DFT results

- NaCrSe₂ [R3̄m]: GGA-PBEsol maximum local spin moment 2.967 μB [measured: ordered moment = 2.3 μB (for Cr, neutron diffraction)]
- MnZn4Se5 [R3m], (11-20) surface, 6.1 Å film: AM05 maximum local spin moment 4.683 μB
- manganese chromite [I4₁md]: BLYP maximum local spin moment 4.316 μB
- niobium mononitride, (101̄0) slab, about 8 Å thick, with Mo for the outermost Nb: GGA-PBE (remark: doubtful) maximum local spin moment 0.833 μB
- WVS₂Se₂ [P3m1]: HSE maximum local spin moment 1.036 μB
- manganese silicon nitride [Pna2₁]: GGA-PBE maximum local spin moment 4.025 μB
- Ge2Si [C2/m], neutral Si vacancy, under +0.5% of biaxial strain in the (001) plane ({311} on the underlying cubic axes), 36-atom cell: B3LYP maximum local spin moment 0.150 μB
- cuprite copper(I) oxide, neutral fluorine interstitial (Fᵢ), 24-atom cell: MS2 maximum local spin moment 0.162 μB
- Ti₂Rh₅Cu₂Al₅ [P4mm]: r²SCAN (remark: doubtful) maximum local spin moment 0.439 μB
- MnWO4 [P2/c], (001) surface, 5.0 Å film: GGA-PBE maximum local spin moment 4.799 μB
- VSe2, sheet: r²SCAN (remark: doubtful) maximum local spin moment 1.264 μB
- TiBr3 [R-3], sheet, 2 layers: r2SCAN+rVV10 maximum local spin moment 0.892 μB